At the DFT-PBEsol level, zinc blende AlN with Sr on 25% of the cation sites and Sn on 25% of the cation sites (stress-free, one quasi-random Al24Sr12Sn12N48 cell) (remark: not checked against measurements) shows an a of 4.791 angstrom.